DFT results

| crystal | space group | method | calculated E_gap [eV] |
|---|---|---|---|
| CuNiS₂ (copper nickel sulfide) | P6₃/mmc, #194 | HSE06 | 0.00 |
| Y-Ni-Cu compound YNiCu | Pmma, #51 | HISS | 0.00 |